Calculated properties

compound, symmetry, functional, result
CoTiNbO6, P4_2nm, r2SCAN+U shifted to the HSE06 gap, refractive index at long wavelengths 2.47; electronic permittivity 6.08; refractive index at 589 nm 2.60; birefringence at long wavelengths 0.167; birefringence at 589 nm 0.188; onset of direct absorption at 1 per μm 3.22 eV
PaVCl6, C2/m, r2SCAN+U+rVV10 shifted to the HSE06 gap, refractive index at long wavelengths 1.82; electronic permittivity 3.31; refractive index at 589 nm 1.85; birefringence at long wavelengths 0.094; birefringence at 589 nm 0.109; Abbe number 33
K2NiTiS4, C2/c, r2SCAN+rVV10 shifted to the HSE06 gap, refractive index at long wavelengths 2.14; electronic permittivity 4.58; refractive index at 589 nm 2.31; birefringence at long wavelengths 0.296; birefringence at 589 nm 0.388; onset of direct absorption at 1 per μm 2.48 eV
LiCa2C3H, P4/mbm, r2SCAN shifted to the HSE06 gap, refractive index at long wavelengths 2.52; electronic permittivity 6.33; refractive index at 589 nm 2.83; birefringence at long wavelengths 0.342; birefringence at 589 nm 0.495; onset of direct absorption at 1 per μm 2.37 eV
C7H11LaN10O6, I2_12_12_1, r2SCAN+rVV10 shifted to the HSE06 gap, refractive index at long wavelengths 1.72; electronic permittivity 2.96; refractive index at 589 nm 1.76; birefringence at long wavelengths 0.247; birefringence at 589 nm 0.275; Abbe number 27
BiNiPtO6, P4_2nm, r2SCAN+U shifted to the HSE06 gap, refractive index at long wavelengths 3.49; electronic permittivity 12.2; refractive index at 589 nm 3.26; birefringence at long wavelengths 0.288; birefringence at 589 nm 0.209; onset of direct absorption at 1 per μm 1.01 eV
Na3Pu3TeS8, R-3m, r2SCAN shifted to the HSE06 gap, refractive index at long wavelengths 2.48; electronic permittivity 6.15; refractive index at 589 nm 2.79; birefringence at long wavelengths 0.375; birefringence at 589 nm 0.648; onset of direct absorption at 1 per μm 2.23 eV
CsRb2EuF6, C2/m, r2SCAN shifted to the HSE06 gap, refractive index at long wavelengths 1.38; electronic permittivity 1.92; refractive index at 589 nm 1.39; birefringence at long wavelengths 0.003; birefringence at 589 nm 0.004; Abbe number 120
C22H40N4, P-1, r2SCAN+rVV10 shifted to the HSE06 gap, refractive index at long wavelengths 1.74; electronic permittivity 3.03; refractive index at 589 nm 1.84; birefringence at long wavelengths 0.387; birefringence at 589 nm 0.586; onset of direct absorption at 1 per μm 2.74 eV
ordered BeTe0.6Se0.4, I-4m2, r2SCAN shifted to the HSE06 gap+SOC, refractive index at long wavelengths 2.53; electronic permittivity 6.39; refractive index at 589 nm 2.65; birefringence at long wavelengths 0.011; birefringence at 589 nm 0.015; onset of direct absorption at 1 per μm 3.77 eV
Rb3La2DySe6, C2/m, r2SCAN+rVV10 shifted to the HSE06 gap, refractive index at long wavelengths 2.24; electronic permittivity 5.01; refractive index at 589 nm 2.38; birefringence at long wavelengths 0.114; birefringence at 589 nm 0.155; Abbe number 11
monazite-type AmPO4, -, r2SCAN shifted to the HSE06 gap, refractive index at long wavelengths 1.83; electronic permittivity 3.35; refractive index at 589 nm 1.86; birefringence at long wavelengths 0.045; birefringence at 589 nm 0.049; Abbe number 28
ScTeI, Pmmn, r2SCAN+rVV10 shifted to the HSE06 gap, refractive index at long wavelengths 2.73; electronic permittivity 7.46; refractive index at 589 nm 3.31; birefringence at long wavelengths 0.332; birefringence at 589 nm 0.681; onset of direct absorption at 1 per μm 1.90 eV
K3Ni2PaO6, C2/m, r2SCAN+U shifted to the HSE06 gap, refractive index at long wavelengths 1.88; electronic permittivity 3.54; refractive index at 589 nm 1.91; birefringence at long wavelengths 0.076; birefringence at 589 nm 0.084; Abbe number 41
SrCuTeO6, P312, r2SCAN shifted to the HSE06 gap, refractive index at long wavelengths 2.42; electronic permittivity 5.84; refractive index at 589 nm 2.93; birefringence at long wavelengths 0.504; birefringence at 589 nm 1.051; onset of direct absorption at 1 per μm 1.75 eV
C20H14F2O3, P-1, r2SCAN+rVV10 shifted to the HSE06 gap, refractive index at long wavelengths 1.79; electronic permittivity 3.19; refractive index at 589 nm 1.84; birefringence at long wavelengths 0.278; birefringence at 589 nm 0.325; Abbe number 18